Simulation summary

DFT (r2SCAN) run on NaPbLaBr6 [P3] finished: computed VBM–CBM gap = 3.46 eV
WC run on MgNi2Ga [Fm-3m] finished: DOS within ~0.2 eV of EF = 0.598 states/eV per atom, average vF = 5.383 10⁵ m/s, single-crystal elastic constant C11 = 165.3 GPa, single-crystal elastic constant C12 = 134.5 GPa
DFT (LDA) run on Pb2MgZnSe4 [Pm] (remark: doubtful: it includes the strain energy of another functional's geometry) finished: heat of formation = -0.57 eV atom⁻¹
DFT (PBEsol) run on PdAu6Sn [I4/mmm] finished: average volume per atom = 17.2 Å^3/atom